We ran DFT (r2SCAN) on ordered Hf0.5Ti0.5N [No. 123] and found that its formation energy is -1.91 eV/atom.

When a neutral copper monovacancy (V_Cu) in Cu2HgSnTe2S2 [No. 5] is calculated with DFT (r2SCAN), the change of the net moment by a vacancy is 0.00 μB.